We ran DFT (r2SCAN) on a (10$\bar{1}$0)-oriented surface of Ag$_4$Sb$_2$Sr (space group R$\bar{3}$m, no. 166) (4.1 Å film) (remark: doubtful) and found that its density of states within about 0.2 eV of the Fermi level is 0.335 states/eV per atom. When a (100)-oriented surface of epsilon-Cu$_3$Sn (space group Pmmn, no. 59) (4.3 Å film) is calculated with DFT (r2SCAN), the density of states within about 0.2 eV of the Fermi level is 0.469 states/eV per atom. When a (110)-oriented surface of face-centered cubic Rh (6.7 Å film) is calculated with DFT (PBE), the density of states within about 0.2 eV of the Fermi level is 1.825 states/eV per atom. When a (001)-oriented surface of AuIn$_2$Sb$_2$ (space group P2/c, no. 13) (8.6 Å film) is calculated with PBE+D3(BJ), the density of states within about 0.2 eV of the Fermi level is 0.374 states/eV per atom. When a (11$\bar{2}$0)-oriented surface of C$_2$GeSn (space group R3m, no. 160) (5.1 Å film) is calculated with WC, the density of states within about 0.2 eV of the Fermi level is 0.274 states/eV per atom. When a slab model of the (11$\bar{2}$0) surface of AuPd (about 8 Å thick, with Cu for the outermost Au) is calculated with DFT (PBE), the density of states within about 0.2 eV of the Fermi level is 0.878 states/eV per atom. We ran DFT (LDA) on a (10$\bar{1}$0)-oriented surface of FeNi (space group R$\bar{3}$m, no. 166) (3.6 Å film) and found that its density of states within about 0.2 eV of the Fermi level is 1.244 states/eV per atom, its spin polarisation near the Fermi level is -70.94 % and its largest spin moment on one atom is 2.952 μB. When the (100) surface of BaCuRuAs2 (space group I-4m2) (8.3 Å film) is calculated with vdW-DF-cx, the density of states within about 0.2 eV of the Fermi level is 0.609 states/eV per atom.